DFT results

PET-OMat-S (machine-learned potential) predicts that CoNi<sub>2</sub>PdGe<sub>4</sub> in Pm, #6 has a lowest optical phonon at the zone centre (negative if imaginary) of 95.34 cm⁻¹.
HSE06 hybrid DFT gives ordered Ba<sub>0.2</sub>Ca<sub>0.8</sub>Te<sub>0.6</sub>Se<sub>0.4</sub> in Cm, #8 ((010) biaxial strain, ε = +2.4%) a longest distance from Se to its first shell of neighbours of 3.336 Å and a strain normal to the (010) plane of -1.499 %.
MS-B86bl predicts that NbRuMo6 in P4/mmm has a volume of 15.6 Å³/atom.
SevenNet-0 (machine-learned potential) predicts that CuAl<sub>6</sub> in I4/mmm, #139 has a volume of 15.7 Å³/atom.